1. rhombohedral NbLiO₃ in R3c, rhombohedral, (10-11) face, stepped LiNbO₃-type slab, thickness 16.9 Å, lateral cell 5.50 × 9.11 Å with 94° between the cell vectors: r²SCAN (remark: may depend on the slab's thickness; the slab may have begun to change phase, so it may depend on the thickness; may be a surface state) lowest of the 2 distinct vacuum-referenced ionization energies 6.74 eV, highest of the 2 distinct vacuum-referenced ionization energies 7.72 eV
2. tetragonal ZrO₂ in P4₂/nmc, tetragonal, (001) face, tetragonal structure, 15.7 Å slab, cut between atomic planes 0.56 Å apart, with O outermost on both sides, reconstructed in a cell of 3.60 × 7.20 Å: r²SCAN (remark: may be a surface state) ionisation potential (vacuum level minus highest occupied level) 7.60 eV